| crystal | symmetry | functional | direct absorption edge (α = 1 μm⁻¹) [eV] | calculated absorption onset energy minus bandgap [eV] | direct absorption edge (α = 10 μm⁻¹) [eV] | coefficient of direct absorption for 589 nm light [per μm] | limiting efficiency of a 0.5-micrometre-thick solar cell based on the direct absorption spectrum [%] |
|---|---|---|---|---|---|---|---|
| Be2MnBr6 | Ibam, orthorhombic | r2SCAN+U+rVV10 shifted to the HSE06 gap | 5.43 | 0.28 | 5.68 | 0.00 | 0.0 |
| KPbScCl6 | P-31c, trigonal | r2SCAN shifted to the HSE06 gap + SOC | 4.88 | 0.00 | 4.88 | 0.00 | 0.0 |
| C16H15NOS | P1, triclinic | r2SCAN+rVV10 shifted to the HSE06 gap | 3.06 | 0.20 | 3.31 | 0.00 | 3.4 |
| ScCrF5 | P21/c, monoclinic | r2SCAN+U shifted to the HSE06 gap | 4.82 | 0.22 | 5.98 | 0.00 | 0.0 |
| NaMg2IO6 | Pnnm, orthorhombic | r2SCAN shifted to the HSE06 gap | 5.33 | 0.86 | 5.60 | 0.00 | 0.0 |
| Ga4TiO8 | C2/m, monoclinic | r2SCAN shifted to the HSE06 gap | 4.55 | 0.29 | 5.27 | 0.00 | 0.0 |
| Na2Ca3Br8 | C2/m | r2SCAN+rVV10 shifted to the HSE06 gap | 5.89 | 0.11 | 6.21 | 0.00 | 0.0 |
| silica (SiO2) | Pmmn, orthorhombic | r2SCAN shifted to the HSE06 gap | 9.19 | 1.90 | 9.51 | 0.00 | 0.0 |
| SrSb2F10 | Cc, monoclinic | r2SCAN+rVV10 shifted to the HSE06 gap | 5.26 | 0.38 | 5.30 | 0.00 | 0.0 |
| Cs2CdP2O7 | Pnma, orthorhombic | r2SCAN shifted to the HSE06 gap | 6.11 | 0.79 | 7.19 | 0.00 | 0.0 |
| Ba(N3)Cl | P21/m | r2SCAN shifted to the HSE06 gap | 5.55 | 0.18 | 5.79 | 0.00 | 0.0 |
| Cu5Zn4Te3O18 | C2/c, monoclinic | r2SCAN shifted to the HSE06 gap | 2.83 | 0.05 | 3.15 | 0.00 | 6.0 |